Simulation summary

crystal  symmetry  system  functional  remark  result  measured
Zn2HgSeS2  Cmc2_1, #36  -  r2SCAN+rVV10  -  B0 70 GPa  -
Ga3CoMg2  Cmcm, #63  -  r2SCAN meta-GGA  -  atomic volume 15.6 Å³/atom  -
Sb2AsS2  C2/m  -  r2SCAN meta-GGA  -  calculated Kane parameter Ep for the transition across the lowest direct bandgap 0.32 eV  -
SiTeS  C2/m, #12  -  r2SCAN+rVV10 with independent particles and HSE06's gap, where absorption reaches 1 per μm  by direct transitions alone, 0.50 eV above the indirect gap  absorption onset (α = 1 μm⁻¹) 2.37 eV  -
PdCs2As2  Cmcm, #63  -  r2SCAN+rVV10  -  modulus of rigidity (G) 10 GPa; Young's modulus E 27 GPa  -
GaSbS4  P2/m, #10  -  r2SCAN+rVV10  -  modulus of rigidity (G) 24 GPa; Young's modulus E 59 GPa  -
Sc9Ga3O2  P-3m1  -  r2SCAN meta-GGA  the magnetic order is undecided  largest local moment 0.26 μ_B; magnetization 0.16 T; unsigned degree of spin polarisation at EF 15 %; FM stabilisation energy against the most favourable competing order 4 meV per magnetic atom  -
YWN2  P-1  -  HSE06 hybrid DFT  -  calculated band gap Eg 0.45 eV  -
NbZrB4  P6/mmm, #191  -  r2SCAN meta-GGA  -  density ρ 6.47 g/cm^3; energy above the convex hull of competing phases -3 meV atom⁻¹; cohesive energy 7.04 eV/atom; total DOS at the Fermi energy 0.23 per eV per atom  -
In3AuZr4  P4/mmm, #123  -  r2SCAN, from the Fermi surface  -  direction-averaged plasma frequency 3.92 eV  -
Al4Fe3Mn2  I4/mmm, #139  -  r2SCAN meta-GGA  -  modulus of rigidity (G) 74 GPa; Young's modulus E 185 GPa  -
NbCuO3  C2/m, #12  -  BSE on r2SCAN  -  O K-edge XLD 1.51 Mb; E_CBM − E_peak for the first O K-edge XANES peak (BSE) 0.5 eV  -
Rh9Y2B6  P6/mmm, #191  -  r2SCAN meta-GGA  -  phonon-limited resistivity at room temperature along the most conductive direction (r2SCAN) 10.55 μΩ·cm; resistivity anisotropy ρ_max/ρ_min (r2SCAN) 1.17; Ziman resistivity ρe-ph at T = 77 K (r²SCAN) 1.56 μΩ·cm; phonon-limited (1/ρ)(dρ/dT) at room temperature from r2SCAN 0.407 % per K; electron transport lifetime τtr at room temperature (Drude model, r2SCAN) 32.8 fs; unscreened plasma frequency ωp from the r²SCAN functional 3.57 eV  -
alpha-WB  -  -  DFT-LDA  -  density ρ 16.03 g/cm^3; energy above the convex hull of competing phases -83 meV atom⁻¹; total DOS at the Fermi energy 0.29 per eV per atom  density = 16 g/cm³ (δ, tetragonal)
Sr2Rh3Sn  R-3m  -  G₀W₀@r2SCAN  -  G0W0 electron lifetime at 2 eV 5.5 fs; electron IMFP at 2 eV (G0W0) 3.0 nm; electron IMFP at 5 eV (G0W0) 0.9 nm; G0W0 hole lifetime at 2 eV 2.6 fs; G0W0 hole inelastic mean free path at 2 eV 0.5 nm  -
Ba5OS4(100) slab  I4, #79  -  r2SCAN+rVV10  -  E_surf 0.56 J/m²  -
Mn2FeO5  Cmcm  -  r2SCAN+U  -  formation enthalpy -1.80 eV/atom  -
half-Heusler SnNiZr(210) slab  -  spin polarisation off  r2SCAN meta-GGA  -  E_surf 2.12 J/m²  -
ZnTi3N  Cmcm, #63  -  r2SCAN meta-GGA  -  line resistivity at 8 nm linewidth and 300 K (square cross-section, r2SCAN with any spin-orbit coupling correction) 28.9 μΩ·cm; τ_Drude (300 K, r2SCAN, SOC-corrected where applicable) 10.5 fs; phonon contribution to the resistivity at 77 K from Ziman's formula with the r2SCAN functional and any spin-orbit coupling (SOC) correction 4.48 μΩ·cm; unscreened plasma frequency (r2SCAN, spin-orbit corrected where applicable) 3.25 eV; temperature coefficient of the phonon-limited resistivity at room temperature (r2SCAN, with any spin-orbit correction) 0.401 % per K; ratio of worst-direction to best-direction resistivity in r2SCAN, after any SOC correction 6.02  -
Pr3Mg7In4  C2/m  (20-1) surface  r2SCAN+rVV10  -  E_surf 1.05 J/m²  -
SnZnAg2S4  I-42m, #121  -  r2SCAN+rVV10  -  modulus of rigidity (G) 17 GPa; Young's modulus E 46 GPa  -
Tl3Cu3Ta2S8  C2  -  HSE06 hybrid DFT  relaxed again to a volume 9% larger than its try's  HSE06 maximum zone-center phonon frequency without the non-analytical term correction 438 cm^-1; HSE06 Raman efficiency of the most intense line between 150 and 450 cm⁻¹ 402.2 10⁻⁹ per cm and steradian; HSE06 differential Raman cross section per unit volume summed over all non-LO lines between 150 and 450 cm⁻¹ 1599.2 10⁻⁹ per cm and steradian; HSE06 peak area of the strongest Raman mode in the 150–450 cm⁻¹ region, normalized to the area of the entire spectrum 17 %; wavenumber of the most intense Raman band in the 150–450 cm⁻¹ region at the HSE06 level 438 cm^-1  -
AlCuSeS  I2_12_12_1, #24  -  r2SCAN+rVV10  -  B0 83 GPa  -
Sr2Si3O8  P2_1/c, #14  -  r2SCAN0  -  low-frequency dielectric constant 7.9  -